Simulation summary

[transition-state theory on rev-vdW-DF2//r2SCAN+rVV10] bare TiN(100), reaction PhNMe2 → C8H10N* + H* (by C-H scission, with the H going to the surface's N; PhNMe2 = N,N-dimethylaniline), 1.16 nm² cell, gas at 10 Pa (remark: this method missed its lab check on sticking probabilities; the product can fall back, so it assumes a further step that takes 1 s; with estimated vibrations): log10 of net reaction events per site per second at 150 °C, disregarding competing reactions = -14.9, log10 of net reaction events per site per second at 250 °C, disregarding competing reactions = -14.9, log10 of net reaction events per site per second at 350 °C, disregarding competing reactions = -14.9, log10 of net reaction events per site per second at 450 °C, disregarding competing reactions = -14.9
[DFT (r2SCAN)] amorphous InGaZnO4 of low density (5.53 g/cm³), O atom (bonded to 1 In, 1 Ga and 1 Zn; 3.24 Å from the defect) at an O vacancy (charge +2; the missing O was bonded to 2 In and 1 Ga; nearest metals In at 2.4 Å, In at 2.5 Å, Ga at 2.9 Å, Ga at 3.0 Å and Zn at 3.1 Å) (remark: such values missed their lab check; a learned potential made the glass): ¹⁷O quadrupole coupling constant (C_Q) = 4.75 MHz, quadrupole asymmetry parameter η = 0.30
[one-shot HSE06 on r2SCAN+rVV10 orbitals and geometries] free-standing (110) slab of polar orthorhombic (Pca21) ZrO2 with 8 cation layers, c as the polar axis, biaxial strain of +1.5%, no adsorbates (remark: not checked against measurements): surface energy (mean of both faces, relative to the equally strained crystal) = 1.5 J/m^2, ΔE vs. unstrained bulk m-phase (P21/c) = 520.4 meV per cation, total energy of the uncleaved crystal at matching strain relative to that of undeformed monoclinic bulk (space group P21/c) = 83.4 meV per cation
[optB88-vdW//rev-vdW-DF2] reaction Al(C2H5)(hfac)* → Al(C2H5)* + hfac* on Al-terminated θ-CuAl2(001), hfac: hexafluoroacetylacetonate (remark: the same calculation in rev-vdW-DF2 missed its lab check; no saddle was found on the path): maximum energy along the proposed reaction path, relative to the adsorbed reactant = 1.25 eV
[DFT (r2SCAN)] amorphous 4:1:1 indium-gallium-zinc oxide, O atom (neighbours In at 2.06 Å (which has 5 O), In at 2.10 Å (5 O), In at 2.13 Å (5 O); 2.61 Å from the defect) at an O vacancy (charge 0; the missing O was bonded to 2 In and 2 Ga; nearest metals Ga at 1.5 Å, Ga at 1.7 Å, In at 2.3 Å, In at 2.4 Å and Ga at 3.4 Å) (remark: such values missed their lab check; a learned potential made the glass; the structure isn't a minimum in HSE06): ¹⁷O quadrupole coupling constant (C_Q) = 4.52 MHz, quadrupole asymmetry parameter η = 0.23
[hybrid DFT (HSE06)] α-quartz SiO2, vacancy–carbon defect pair (V_O–C_Si), charge -1, spin 1/2, about C1 symmetry, nucleus: C with 2 O at 1.35 to 1.38 Å and 1 Si at 1.87 Å, part of the defect and with the most spin: principal ¹³C hyperfine coupling constant of smallest magnitude = 20.0 MHz, ¹³C hyperfine tensor eigenvalue with the second-largest absolute value = 20.9 MHz, largest-magnitude principal value of the ¹³C hyperfine tensor = 243 MHz, core contribution to A_iso(¹³C) = -87.6 MHz
[RPBE] Al3Pd2 (space group P-3m1, #164), chlorine displaced off-center from the aluminum lattice site, 1a sublattice of Al (remark: not checked against measurements): relative formation energy of Cl (most stable site = 0) under extreme Pd-rich conditions, at which a native defect forms at no energy cost = 0.92 eV, relative formation energy of Cl (most stable site = 0) under extreme Al-rich conditions, at which a native defect forms at no energy cost = 2.30 eV, formation energy relative to the most stable Cl site, at the midpoint of the chemical potential range = 1.57 eV
[DFT (LDA)] Gd-doped wurtzite GaN with Gd on 16.7% of cation sites, biaxially strained (+2%) (0001) film, single Ga40Gd8N48 SQS, coherent polarization reversal through the layered hexagonal phase: P_s = ΔP/2 along the c axis = 113.8 μC cm⁻²
[RPBE-D3//r2SCAN+rVV10] CO/α-MoO3(010) adsorption system, bare surface, undissociated, 0.77 molecules/nm² (remark: electrons probably enter the slab's conduction band, so it's sensitive to the cell and method; at best metastable, as a reacted form is lower in r2SCAN+rVV10; a bond of the surface opens): ΔE_ads (negative means binding) = -0.09 eV
[RPBE] the Σ19 (331)[1-10] symmetric tilt grain boundary in CsCl-type RhAl (remark: not checked against measurements): excess energy of the grain boundary per unit area = 1.444 J/m^2
[r2SCAN+rVV10] amorphous Al2O3 with 7.2 F/nm², ligand transfer F* + SiHCl(CH3)2 → H* + SiFCl(CH3)2, which hands H to a top Al atom (originally bonded to 2 O and 2 F), cell area 1.11 nm² (remark: this method missed its lab check on barriers; one patch of a glass that a learned potential made; the barrier may be largely the molecule's release from another site; the surface is metastable, as it has a lower form): barrier height measured from the adsorbed state = 1.18 eV, TS energy relative to separated reactants = 0.31 eV, barrier for the reverse step, starting from the adsorbed products = 0.59 eV, overall activation energy with desorption included, taken as the largest climb from any state to a later one = 1.22 eV
[ωB97M-V//ωB97X-D3(BJ)] gas-phase dissociation Rh(MeCp)(cod) → Rh(MeCp) + cod, cod: 1,5-cyclooctadiene (remark: not checked against measurements): BDE at 0 K = 3.46 eV
[PBE0-D3(BJ)//ωB97X-D3(BJ)] gaseous (COF)2, name: oxalyl fluoride: VIE = 12.21 eV, adiabatic ionisation energy = 11.81 eV
[r2SCAN+rVV10] ScCp3 adsorbed on bare Cu(111), undissociated, 1.14 molecules/nm² (remark: partly dissociated, with a bond stretched by over 18%): shortest Sc(adsorbate)-Cu(surface) bond length = 3.40 Å, shortest C(adsorbate)-Cu(surface) bond length = 2.25 Å, maximum change in Sc–C bond length upon adsorption = 2.146 Å, maximum change in C–H bond length upon adsorption = 0.040 Å, largest C-C bond length change upon adsorption = 0.029 Å
[DFT (r2SCAN)] LuRh3B2 (space group P6/mmm), r2SCAN structure: ⟨v_F⟩ = 6.28 ×10⁵ m/s
[r2SCAN+rVV10//rev-vdW-DF2] surface reaction CH3C(C)CH2(ads) → CH2CC(ads) + CH3(ads) on Mo/N-terminated β-Mo2N(001) (remark: not checked against measurements; the program warned about an electronic state): reaction energy for separately adsorbed reactants and products = -0.10 eV
[ωB97M-V//ωB97X-D3(BJ)] gas-phase dissociation BMeCl⁺ → BCl⁺ + CH3 (remark: not checked against measurements): dissociation energy D_0 = 6.11 eV
[HISS] GaN, hydrogen–vacancy defect pair (H_i–V_N), net spin moment: 0 μB for charge +2, 1 μB for charge +1 (remark: one charge is never the lowest (negative U); one vibration describes it poorly; such barriers missed their lab check, and real ones can be far lower): classical thermal barrier for hole capture from the 1D configuration-coordinate model, starting charge state +1 = 1.14 eV
[one-shot HSE06 on r2SCAN+rVV10 orbitals and geometries] free-standing (111) slab of polar orthorhombic (Pca21) HfO2 with 5 cation layers, polar axis along c, 4 H2O adsorbed on each surface per 45 Å² cell (remark: not checked against measurements; some molecules are loosely bound and turn easily; sensitive to the arrangement of H; the k-mesh can miss a band edge): ionisation potential at the positive polar surface = 5.07 eV, IE of the P⁻ face = 6.83 eV, electron affinity χ of the positively poled surface = 0.86 eV, electron affinity χ of the negatively poled surface = 2.62 eV, theoretical band gap (counting any surface states) = 4.2 eV
[ωB97M-V//ωB97X-D3(BJ)] gaseous ZrF(NMe2)⁺, cation of: (dimethylamido)fluorozirconium: ground-state 2S + 1 value = 2
[DFT (LDA)] polar orthorhombic Hf0.5Zr0.5O2 (space group 29) with cation-site Cd at 3.12% and compensating O vacancies on 1.56% of the O sublattice, no applied stress, Zr16Hf15CdO63 quasirandom supercell (one configuration), homogeneous reversal via polar-spacer layer interchange (remark: not checked against measurements): energy of the switched state relative to the initial state, with the dopant sites unchanged = 16.9 meV per formula unit, P_s = ΔP/2 along the c axis = 53.1 μC cm⁻²
[DFT-PBEsol] wurtzite GaN with Sc on 25% of the cation sites, (0001) film at -2% biaxial strain, one quasi-random Ga36Sc12N48 cell, lowest unconstrained path found for polarization reversal in 48 formula units (remark: not checked against measurements): ferroelectric switching barrier = 95.8 meV per formula unit
[hybrid DFT (HSE06)] interstitial O in amorphous Ga-Zn-O with an Ga/Zn atomic ratio of 1/1, site hosting a peroxide (O₂²⁻) unit at defect charge 0, one O lying 1.96 and 1.98 Å from two Zn atoms, the other 1.91 Å from Ga and 2.17 Å from Zn (remark: a learned potential made the glass; not checked against measurements, and a related check on crystals missed; a single hole may be bound too weakly; one site in one model): effective correlation energy U_eff = -0.54 eV
[ωB97M-V//ωB97X-D3(BJ)] gas-phase DI process e⁻ + MoO(NH2) → 2e⁻ + MoO⁺ + NH2 (remark: not checked against measurements; a ground state's spin is unsure): thermochemical threshold at 0 K = 11.55 eV